Calculated properties

* gaseous Mo(NtBu)(OH)2⁻, doublet, anion of: (tert-butylimido)dihydroxomolybdenum: ωB97X-D3(BJ) Mo–N distance 1.732 Å, centre-to-ligand Mo–O distance 1.960 Å, N-Mo-O bond angle 121 °, O–Mo–O valence angle 118 °
* 3-atom Pd cluster on Ru(0001), with a full layer of H in fcc hollows, most stable isomer identified, with any surface reaction: r²SCAN+rVV10 (remark: this method missed its lab check; it reacts with the surface, and a lower structure may well be missing) −E$_{form}$ per atom of the adsorbed cluster, relative to isolated adatoms (positive = stable) 0.54 eV, E$_b$/n relative to isolated gas-phase atoms (positive = bound) 3.94 eV
* Ni1 P1 Zr2 (space group P2$_1$/m, No. 11), r²SCAN geometry, b < a < c setting: LAK + Boltzmann transport with a constant mean free path (remark: the same calculation in r2SCAN missed its lab check; so anisotropic that a polycrystal's value can lie far from the mean) directional mean of the ordinary Hall coefficient for ω$_{cτ}$ ≪ 1 at 295 K (R$_H$ < 0 for electrons) 0.923 ×10⁻¹⁰ m³/C
* indium-doped AlN, hexagonal BN-like polymorph with planarity enforced, 50% cation-site doping, stress-free, Al$_{24}$In$_{24}$N$_{48}$ SQS supercell, one configuration: HSE06 on r²SCAN+rVV10 geometries (remark: not checked against measurements) valence band offset relative to the wurtzite phase (anion-aligned) 0.46 eV, conduction-band offset relative to the wurtzite phase, aligned at the anions 0.14 eV